formula  space group  theory  remark  result
cubic HfTe₂  Fd3̄m, No. 227  r2SCAN+rVV10  -  cell volume per atom 31 Å³/atom
tetragonal HfGa₂Al(213)  I4̄m2, No. 119  DFT (r2SCAN)  -  γ_surf 1.6 J/m²
tetragonal CoPtH(101)  P4/mmm, No. 123  DFT (r2SCAN)  -  γ_surf 0.6 J/m²
monoclinic ScHf₃C₄  P2/m, No. 10  DFT (r2SCAN)  -  cell volume per atom 13 Å³/atom
orthorhombic NiV₂O₆  Pmma, No. 51  r2SCAN+U  the magnetic order is undecided  magnetic moment 0.2 Bohr magnetons per atom
cubic HoPt₃  Pm3̄m, No. 221  DFT (r2SCAN)  4f moments left out  magnetic moment 0.0 Bohr magnetons per atom
Sr7LaIr4Ta4O24  P1  DFT (r2SCAN)  -  bulk modulus K 186 GPa
orthorhombic LaYCdSe₄  Imma, No. 74  r2SCAN+rVV10  -  bulk modulus K 55 GPa
Al2AsP  Pna21  r2SCAN+rVV10  -  cell volume per atom 22 Å³/atom
tetragonal LaTeF  P4/nmm, No. 129  r2SCAN+rVV10  -  modulus of rigidity 38 GPa; Young's modulus 96 GPa
beta-PbO₂  -  r2SCAN+U  -  magnetic moment 0.0 Bohr magnetons per atom
tetragonal Sc₂TiN₃  P4/nmm, No. 129  LAK  -  calculated density 4.55 g/cm3; electronic DOS g(E_F) 0.16 per eV per atom